* 4H-SiC, B-O pair (B_Si–O_i), 4H polytype, charge 0, spin 1/2, on the hexagonal site of Si, about C1 symmetry, nucleus: C with 4 Si at 1.87 to 1.89 Å, 2.83 Å from the atom with the most spin, mean of 2 alike: PBEsol on HSE06 geometries A_iso(¹³C) 23.6 MHz, dipolar ¹³C hyperfine coupling constant T (A∥ = a_iso + 2T) 4.95 MHz, net unpaired spin inside the atomic Voronoi polyhedron 0.049 electrons